Computed values

[r2SCAN molecular dynamics] rearranged form of bare monoclinic HfO2(001), then modified (O replaced by 2 F: 5.7 per nm²), recoil ejection of HfF from the surface, kick along the outward normal to the group HfF as a whole, which has 3 Hf-O and 3 Hf-F bonds to the surface and whose Hf lies 1.69 Å below the highest atom, 1.06 nm² cell at 0 K, one trajectory after a recoil of 12.41 eV, the departing fragment being the kicked atoms with any ligands that hung on them, less any that have broken away (remark: may be off, as the trajectory didn't conserve energy well): upward displacement of the departing fragment at t = 15.74 fs = 0.54 angstrom, upward displacement of the departing fragment at t = 32.63 fs = 1.07 angstrom, upward displacement of the departing fragment at t = 49.09 fs = 1.53 angstrom, upward displacement of the departing fragment at t = 69.67 fs = 2.01 angstrom, upward displacement of the departing fragment at t = 99.67 fs = 2.53 angstrom, upward displacement of the departing fragment at t = 138.33 fs = 3.02 angstrom